1. Ba3Sc2Te2O12 (space group P-6m2): r2SCAN (on a learned potential's structures, which DFT didn't relax again where its forces were small, with any size correction from that potential's own relaxations) (remark: here with no correction for the supercell's size) migration barrier for interstitial Cu along the easiest path 0.8 eV
2. Mg15V2O18 (space group C2/m), ion: Cu, by: interstitial, directions: 1: r2SCAN+U (on a learned potential's structures, which DFT didn't relax again where its forces were small, with any size correction from that potential's own relaxations) migration barrier for interstitial Cu along the easiest path 3.54 eV
3. SiO2 (space group I4/m), ion: Cu, by: interstitial, directions: 1: r2SCAN (on a learned potential's structures, which DFT didn't relax again where its forces were small, with any size correction from that potential's own relaxations) migration barrier for interstitial Cu along the easiest path 1.20 eV
4. BaBeGeO4 (space group P63, No. 173), ion: Cu, by: interstitial, directions: 1: r2SCAN (on a learned potential's structures, which DFT didn't relax again where its forces were small, with any size correction from that potential's own relaxations) (remark: here with no correction for the supercell's size) migration barrier for interstitial Cu along the easiest path 1.25 eV
5. LuInO3 (space group P63cm, No. 185), ion: Cu, by: interstitial, directions: 1: r2SCAN (on a learned potential's structures, which DFT didn't relax again where its forces were small, with any size correction from that potential's own relaxations) migration barrier for interstitial Cu along the easiest path 0.74 eV
6. Sr2MgHfO5 (space group Ima2, No. 46), ion: Cu, by: interstitial, directions: 1: r2SCAN (on a learned potential's structures, which DFT didn't relax again where its forces were small, with any size correction from that potential's own relaxations) (remark: here with no correction for the supercell's size) migration barrier for interstitial Cu along the easiest path 0.81 eV
7. kagome-staircase Ni3V2O8, ion: Cu, by: interstitial, directions: 1: r2SCAN+U (on a learned potential's structures, which DFT didn't relax again where its forces were small, with any size correction from that potential's own relaxations) migration barrier for interstitial Cu along the easiest path 0.72 eV
8. SrGeO3 (space group Pm-3m): r2SCAN (on a learned potential's structures, which DFT didn't relax again where its forces were small, with any size correction from that potential's own relaxations) migration barrier for interstitial Cu along the easiest path 1.00 eV
9. brownmillerite-type Sr2In2O5: r2SCAN (on a learned potential's structures, which DFT didn't relax again where its forces were small, with any size correction from that potential's own relaxations) migration barrier for interstitial Cu along the easiest path 0.45 eV
10. BaCa2O3 (space group P-3m1, No. 164): r2SCAN (on a learned potential's structures, which DFT didn't relax again where its forces were small, with any size correction from that potential's own relaxations) migration barrier for interstitial Cu along the easiest path 0.56 eV
11. Ba8Zr3Ta4O24 (space group R-3m): r2SCAN (on a learned potential's structures, which DFT didn't relax again where its forces were small, with any size correction from that potential's own relaxations) migration barrier for interstitial Cu along the easiest path 2.24 eV
12. Ba8Hf3Sb4O24 (space group Cmmm), ion: Cu, by: interstitial, directions: 1: r2SCAN (on a learned potential's structures, which DFT didn't relax again where its forces were small, with any size correction from that potential's own relaxations) migration barrier for interstitial Cu along the easiest path 3.41 eV